Within HSEsol, orthorhombic HfGeS$_4$ (Pnma) is found to have a formation energy from the elements of -1.0 eV atom⁻¹. monoclinic SbSiSe$_3$ (P2$_1$/c) was studied in HSE06+D3, where its formation energy from the elements equals -0.3 eV atom⁻¹. tetragonal Hf$_2$Ir$_5$Be$_2$Al (P4/mbm) was studied in r2SCAN, where its formation energy from the elements equals -1.0 eV atom⁻¹. Within r2SCAN, trigonal Sc$_6$MgB$_8$N$_3$ (P$\bar{3}$m1) is found to have a formation energy from the elements of -1.2 eV atom⁻¹. Within r2SCAN+U, BaMnO3 (P63cm) is found to have a formation energy from the elements of -2.5 eV atom⁻¹. Within r2SCAN, WO3 (I-43m) is found to have a formation energy from the elements of -2.3 eV atom⁻¹. Experiment gives WO3 (monoclinic, P21/c) a formation enthalpy of -842.7 kJ/mol (298 K). Co5CdIn10 (Pm) was studied in r2SCAN, where its formation energy from the elements equals 0.1 eV atom⁻¹. Within r2SCAN, hexagonal Mo$_3$N$_2$ (P6$_3$/mmc) is found to have a formation energy from the elements of -0.4 eV atom⁻¹. Within r2SCAN, half-Heusler VCoGe is found to have a formation energy from the elements of -0.4 eV atom⁻¹. Within r2SCAN, BiIrSe (P213) is found to have a formation energy from the elements of -0.3 eV atom⁻¹. triclinic TlBiNiMnO$_6$ (P$\bar{1}$) was studied in r2SCAN+U, where its formation energy from the elements equals -1.4 eV atom⁻¹. Within r2SCAN, trigonal La$_2$Ti$_4$O$_{11}$ (P321) is found to have a formation energy from the elements of -3.4 eV atom⁻¹. Within r2SCANh, tetragonal Ca$_4$GeN$_4$ (I$\bar{4}$) is found to have a formation energy from the elements of -0.6 eV atom⁻¹. Within r2SCAN, hexagonal ErGaO$_3$ (P6$_3$cm) is found to have a formation energy from the elements of -3.1 eV atom⁻¹. Within r2SCAN+rVV10, monoclinic RbTlCdTe$_3$ (Cc) is found to have a formation energy from the elements of -0.6 eV atom⁻¹. tetragonal Hf$_3$C$_2$N (I4/mmm) was studied in r2SCAN, where its formation energy from the elements equals -1.4 eV atom⁻¹. Within r2SCAN, Ba2ZrPoO6 (Fm-3m) is found to have a formation energy from the elements of -2.7 eV atom⁻¹. tetragonal Fe$_3$Ag$_3$Au$_2$ (P4/mmm) was studied in r2SCAN, where its formation energy from the elements equals 0.0 eV atom⁻¹. Within r2SCAN, orthorhombic TiNb$_2$ (Fmmm) is found to have a formation energy from the elements of 0.0 eV atom⁻¹. CoFe2N3 (Imm2) was studied in r2SCAN, where its formation energy from the elements equals 0.0 eV atom⁻¹. Cs2Ga2TaO5(AsO4) (P21/m) was studied in r2SCAN, where its formation energy from the elements equals -2.2 eV atom⁻¹. monoclinic Na$_2$InGaSn$_4$ (P2$_1$) was studied in r2SCAN+rVV10, where its formation energy from the elements equals -0.2 eV atom⁻¹. monoclinic Ti$_4$VC$_4$ (C2/m) was studied in r2SCAN, where its formation energy from the elements equals -0.9 eV atom⁻¹. monoclinic KNa$_2$CaFe$_2$(PO$_4$)$_3$ (C2/c) was studied in r2SCAN+U, where its formation energy from the elements equals -2.5 eV atom⁻¹. tetragonal GeRe$_2$O$_6$ (P4$_2$/mnm) was studied in r2SCAN, where its formation energy from the elements equals -1.6 eV atom⁻¹. Within r2SCAN+U, monoclinic LaCuO$_3$ (P2$_1$/c) is found to have a formation energy from the elements of -2.2 eV atom⁻¹. Zr2BeGeTe (P-6m2) was studied in r2SCAN+rVV10, where its formation energy from the elements equals -0.9 eV atom⁻¹. tetragonal CuInSi$_2$P$_4$ (I$\bar{4}$2m) was studied in HSE06+D3, where its formation energy from the elements equals -0.2 eV atom⁻¹. Mn7Ni4Al5 (P-43m) was studied in r2SCAN, where its formation energy from the elements equals -0.3 eV atom⁻¹. Within optB86b-vdW, rhombohedral Bi$_2$InTe$_4$ (R$\bar{3}$m) is found to have a formation energy from the elements of -0.2 eV atom⁻¹. Within r2SCAN+rVV10, Sr3NdGe4O12 (Ia-3) is found to have a formation energy from the elements of -2.5 eV atom⁻¹. Within r2SCAN+rVV10, triclinic NaLiMo$_2$O$_2$Br$_2$F$_8$ (P$\bar{1}$) is found to have a formation energy from the elements of -2.4 eV atom⁻¹.